{"compound": "amorphous indium zinc oxide with an atomic In:Zn ratio of 2:1", "system": "Zn atom (neighbours O at 1.87, 1.98, 2.08 and 2.11 Å; nearest metal Zn at 2.71 Å), non-defective cell, melt-quench realization 6", "method": "HSE06 ΔSCF on r2SCAN geometries", "remark": "not checked against measurements; a learned potential made the glass", "core-level Zn 2p binding-energy shift (relative to its element's mean in the defect-free film) [eV]": 0.23}
{"compound": "non-crystalline In–Ga–Zn oxide with [In]:[Ga]:[Zn] = 5:1:6", "system": "Zn atom (neighbours O at 2.00, 2.01, 2.05, 2.16 and 2.17 Å; nearest metal Zn at 2.85 Å), non-defective cell, melt-quench realization 5", "method": "LAK ΔSCF on r2SCAN geometries", "remark": "not checked against measurements; a learned potential made the glass", "core-level Zn 2p binding-energy shift (relative to its element's mean in the defect-free film) [eV]": -0.21}
{"compound": "amorphous indium zinc oxide with an atomic In:Zn ratio of 1:5", "system": "Zn atom (with a share of the trapped electrons; neighbours O at 1.95 and 1.95 Å; nearest metal In at 2.60 Å; 4.07 Å from the defect) at interstitial H (charge -1; as a hydroxyl; nearest metals Zn at 2.5 Å, Zn at 2.5 Å, Zn at 2.6 Å, Zn at 2.7 Å and In at 2.9 Å)", "method": "HSE06 ΔSCF on r2SCAN geometries", "remark": "not checked against measurements; a learned potential made the glass; it may ionize in a larger cell; metals trap two of the electrons, and in HSE06 such forms are almost never as stable as charge +1; includes a lasting rearrangement of the glass; without the cell's charged background, about 0.2 eV higher per unit of positive charge", "core-level Zn 2p binding-energy shift (relative to its element's mean in the defect-free film) [eV]": 0.05}
{"compound": "non-crystalline In–Ga–Zn oxide with [In]:[Ga]:[Zn] = 1:3:2", "system": "nearest metal to an H on metal at interstitial H (charge -1)", "method": "LAK ΔSCF on r2SCAN geometries", "remark": "not checked against measurements; a learned potential made the glass; without the cell's charged background, about 0.2 eV higher per unit of positive charge; some sites aren't minima in HSE06; some sites include a lasting rearrangement of the glass; most sites probably have a lower form", "core-level Zn 2p binding-energy shift (relative to its element's mean in the defect-free film, mean over 14 sites where that is Zn) [eV]": -0.07, "core-level Zn 2p binding-energy shift (relative to its element's mean in the defect-free film, lowest of 14 sites where that is Zn) [eV]": -0.47, "core-level Zn 2p binding-energy shift (relative to its element's mean in the defect-free film, highest of 14 sites where that is Zn) [eV]": 0.23, "core-level Zn 2p binding-energy shift (relative to its element's mean in the defect-free film, mean over the 11 sites where it's bonded to 3 O and 1 H) [eV]": -0.02, "core-level Zn 2p binding-energy shift (relative to its element's mean in the defect-free film, mean over the 3 sites where it's bonded to 4 O and 1 H) [eV]": -0.26}
{"compound": "amorphous In-Ga-Zn oxide (In:Ga:Zn = 2:3:1)", "system": "Zn atom (neighbours O at 1.91, 1.97, 2.01 and 2.05 Å; nearest metal Ga at 2.85 Å; 1.71 Å from the defect) at an O vacancy (charge +2; the missing O was bonded to 1 In, 1 Ga and 1 Zn; nearest metals Zn at 1.7 Å, Ga at 1.9 Å, In at 2.3 Å, Ga at 3.5 Å and Ga at 3.8 Å)", "method": "LAK ΔSCF on r2SCAN geometries", "remark": "not checked against measurements; a learned potential made the glass; without the cell's charged background, about 0.2 eV higher per unit of positive charge", "core-level Zn 2p binding-energy shift (relative to its element's mean in the defect-free film) [eV]": 0.55}
{"compound": "amorphous HfO2 on amorphous InGaZn4O7", "system": "Zn atom (bonded to 4 O at 1.95 to 2.06 Å; 2.6 Å from the defect's centre; 1.8 Å into the amorphous InGaZn4O7 from the interface) at an O vacancy (charge +2; 0.6 Å into the amorphous InGaZn4O7 from the interface) in a stack", "method": "r2SCAN ΔSCF on HSE06 geometries", "remark": "atoms' shifts narrowly missed their lab check; one small model of the interface; includes a wider rearrangement of the stack", "core-level Zn 2p binding-energy shift (relative to the mean line inside the amorphous InGaZn4O7 without the defect) [eV]": -0.09}
{"compound": "non-crystalline In–Ga–Zn oxide with [In]:[Ga]:[Zn] = 1:3:6", "system": "Zn atom (with a share of the trapped electrons; neighbours O at 1.95, 2.06 and 2.10 Å; nearest metal Zn at 2.42 Å; 2.85 Å from the defect) at interstitial H (charge -1; as a hydroxyl; nearest metals Zn at 2.6 Å, Zn at 2.7 Å, Zn at 2.9 Å, Ga at 3.0 Å and In at 3.2 Å)", "method": "LAK ΔSCF on r2SCAN geometries", "remark": "not checked against measurements; a learned potential made the glass; it may ionize in a larger cell; metals trap two of the electrons, and in HSE06 such forms are almost never as stable as charge +1; without the cell's charged background, about 0.2 eV higher per unit of positive charge", "core-level Zn 2p binding-energy shift (relative to its element's mean in the defect-free film) [eV]": -0.20}
{"compound": "amorphous gallium zinc oxide with an atomic Ga:Zn ratio of 1:2", "system": "Zn atom (with a share of the trapped electrons; neighbours O at 1.94, 2.11 and 2.26 Å; nearest metal Zn at 2.37 Å; 3.62 Å from the defect) at interstitial H (charge -1; as a hydroxyl; nearest metals Ga at 2.3 Å, Zn at 2.4 Å, Ga at 2.6 Å, Ga at 2.7 Å and Zn at 2.8 Å)", "method": "HSE06 ΔSCF on r2SCAN geometries", "remark": "not checked against measurements; a learned potential made the glass; it may ionize in a larger cell; metals trap two of the electrons, and in HSE06 such forms are almost never as stable as charge +1; without the cell's charged background, about 0.2 eV higher per unit of positive charge", "core-level Zn 2p binding-energy shift (relative to its element's mean in the defect-free film) [eV]": -0.63}
{"compound": "amorphous In-Zn oxide (In:Zn = 1:3)", "system": "nearest metal to an H on metal at an O vacancy holding one H (charge +1)", "method": "LAK ΔSCF on r2SCAN geometries", "remark": "not checked against measurements; a learned potential made the glass; without the cell's charged background, about 0.2 eV higher per unit of positive charge; some sites aren't minima in HSE06; some sites include a lasting rearrangement of the glass", "core-level Zn 2p binding-energy shift (relative to its element's mean in the defect-free film, mean over 20 sites where that is Zn) [eV]": 0.35, "core-level Zn 2p binding-energy shift (relative to its element's mean in the defect-free film, lowest of 20 sites where that is Zn) [eV]": 0.02, "core-level Zn 2p binding-energy shift (relative to its element's mean in the defect-free film, highest of 20 sites where that is Zn) [eV]": 1.06}
{"compound": "InGaZnO4 (amorphous, low density, 5.24 g/cm³)", "system": "Zn atom (neighbours O at 1.95, 2.03 and 2.09 Å; H at 1.53 Å; nearest metal Zn at 2.96 Å; 1.53 Å from the defect) at an O vacancy with one H 4.2 Å away (charge -1; as H on metal; the missing O was bonded to 2 In and 1 Zn; the metals nearest to the vacant site are In at 1.6 Å, In at 1.8 Å, Zn at 2.2 Å, Zn at 2.6 Å and In at 3.4 Å)", "method": "LAK ΔSCF on r2SCAN geometries", "remark": "not checked against measurements; a learned potential made the glass; metals trap two of the electrons, and in HSE06 such forms are almost never as stable as charge +1; without the cell's charged background, about 0.2 eV higher per unit of positive charge", "core-level Zn 2p binding-energy shift (relative to its element's mean in the defect-free film) [eV]": 0.17}
{"compound": "amorphous indium zinc oxide with an atomic In:Zn ratio of 1:2", "system": "Zn atom (with a share of the trapped electrons; neighbours O at 1.97, 1.97 and 2.22 Å; nearest metal Zn at 2.36 Å; 2.2 Å from the defect) at interstitial H (charge -1; as a hydroxyl; nearest metals Zn at 2.2 Å, Zn at 2.5 Å, Zn at 2.6 Å, In at 2.8 Å and In at 2.9 Å)", "method": "HSE06 ΔSCF on r2SCAN geometries", "remark": "not checked against measurements; a learned potential made the glass; it may ionize in a larger cell; metals trap two of the electrons, and in HSE06 such forms are almost never as stable as charge +1; without the cell's charged background, about 0.2 eV higher per unit of positive charge", "core-level Zn 2p binding-energy shift (relative to its element's mean in the defect-free film) [eV]": -0.69}
{"compound": "wurtzite aluminum nitride", "system": "Zn_Al–C_N complex, charge 0, atom: Zn with 3 N at 1.96 Å and 1 C at 2.24 Å, part of the defect", "method": "HSE06 ΔSCF on r2SCAN geometries", "remark": "such values missed their lab check, which had only other elements; the ground state's spin is unsure", "core-level Zn 2p binding-energy shift (relative to Zn on Al's site at charge -1) [eV]": 1.43}